Calculated properties

We ran r2SCAN on vacancy-trapped argon in hexagonal Ru [P6₃/mmc] (nearest neighbors of Ar: 12 Ru) and found that its shortest Ar-Ru distance is 2.73 Å and its distance of Ar from the nearest ideal Ru site (a vacated one) is 0.00 Å.